Calculations on the ferroelectric orthorhombic HfO2(100) surface (d_slab = 7.9 Å) with PW91 (remark: doubtful: it includes the strain energy of another functional's geometry) yield a surface energy σ of 1.22 J m-2.
Calculations on an atomically thin sheet of Ga2TeSe (+0.5% in-plane biaxial strain) with WC yield a computed widest gap in the density of states around E_F of 1.344 eV and a computed occupied-unoccupied gap of 1.344 eV.
With PET-OMat-S (machine-learned potential), we obtain for the (11-20) surface of Sc2InAlN4 (R-3m) (6.3 Å film) a surface energy σ of 1.89 J m-2.
Calculations on the (10-11) face of calcium magnesium antimonide CaMg2Sb2 (P-3m1, No. 164) (d_slab = 10.6 Å) with PBE+D3 yield an E_vac − E_VBM of 4.88 eV.
When bulk AgCl (rock-salt, Fm-3m) is measured, the band gap is 3.2 eV (300 K, indirect). Calculations on the rock-salt AgCl(001) surface (Fm-3m, No. 225) (d_slab = 8.4 Å) with HSE06@PBE yield a computed band gap of 2.60 eV.
Calculations on the (010) surface of HfWO4 (Pmmm) (10.3 Å film) with r²SCAN yield a mean density of states in a window of roughly ±0.2 eV centred on E_F of 0.595 states/eV per atom.
With PET-OMAD-S (machine-learned potential), we obtain for intermetallic Pt3CuAl4 (R3, No. 146) an arithmetic mean of the Voigt and Reuss shear moduli of 60.55 GPa, an aggregate Young's modulus Y (VRH) of 161.9 GPa, a C11 of 253.1 GPa, a C12 of 126.1 GPa, a C13 of 123.4 GPa and a C33 of 238.0 GPa.
Calculations on Zn6Te3S2Se (P-4m2, No. 115) with LDA yield a formation energy from the elements of -0.59 eV/atom.
Calculations on substitutional Mo on the Nb site in tantalum niobium carbide TaNbC2 (P-6m2, No. 187) (1 out of 9) with PET-OMat-S (machine-learned potential) yield a substitution energy of -0.29 eV.
Calculations on a neutral N vacancy (site 8 of 12) in In4YGaAl6N12 (P1) (24-atom cell, from the pure elements) with PET-OMat-S (machine-learned potential) yield a formation energy of 3.86 eV.
In experiments on SiO2 (amorphous), the ionisation energy is 9.4 eV. With HSE06@PBE, we obtain for the (100) face of low cristobalite (SiO2) (d_slab = 7.6 Å) an E_vac − E_VBM of 9.39 eV.
Calculations on the (101) surface of WMoSi4 (P4/mmm) (5.9 Å film) with PET-MAD-S 1.6 (machine-learned potential) yield a surface energy σ of 2.36 J m-2.
With PBE, we obtain for Ag substituting for Cd in CdZnO2 (P3m1) (1 in 9) (remark: doubtful: it includes the strain energy of another functional's geometry) a substitution energy of 2.78 eV.
With PBE, we obtain for the barium titanium niobium oxide Ba2TiNbO6 (P4/mmm, No. 123) a unit-cell parameter a of 4.075 Å and a cell parameter along the c axis of 8.143 Å.
With PBEsol, we obtain for a neutral missing Si atom in ZnMgSiO4 (Imma, No. 74) (28-site supercell) a mean radial displacement of the defect's first coordination shell (positive outward) of 0.340 Å and a maximum displacement of a host atom from its unrelaxed position of 0.356 Å.
Calculations on substitutional In on the Ge site in antifluorite Mg2Ge (Fm-3m, No. 225) (1 out of 16) with r²SCAN yield a substitution energy of 1.31 eV.
With PBE, we obtain for the intermetallic MoOs(11-20) surface (P-6m2, No. 187) (d_slab = 6.9 Å) a mean density of states in a window of roughly ±0.2 eV centred on E_F of 1.004 states/eV per atom.
With r²SCAN, we obtain for Pb2HfTiO6 (Pmm2) a computed widest gap in the density of states around E_F of 2.744 eV and a computed occupied-unoccupied gap of 2.744 eV.
Calculations on the hafnium zirconium carbide HfZrC2 (P4/mmm, No. 123) with r2SCAN+SOC yield a V/N of 12.8 Å³/atom.
Calculations on the (110) surface of CdSe (Fm-3m) (8.0 Å film) with RPBE (remark: doubtful: it includes the strain energy of another functional's geometry) yield a surface energy σ of 0.33 J m-2.
Calculations on the intermetallic Zr2Au(100) surface (I4/mmm, No. 139) (d_slab = 5.0 Å) with PBE yield a computed band gap of 0.00 eV.
With PBE, we obtain for In3Ga2P3As2 (Cm) a mean bond length at the In site for 4-fold coordination of 2.609 Å.
With PBE, we obtain for the calcium nickel phosphide CaNi2P2 (I4/mmm, No. 139) a mean density of states in a window of roughly ±0.2 eV centred on E_F of 0.428 states/eV per atom.
Calculations on an atomically thin sheet of Fe4SeS3 with PBE yield an average nearest-neighbour interatomic distance of 2.183 Å, a thickness excluding van der Waals radii of 2.613 Å, a unit-cell parameter a of 5.111 Å, a mean bond length at the S site for 4-fold coordination of 2.166 Å and a mean bond length at the Se site for 4-fold coordination of 2.312 Å.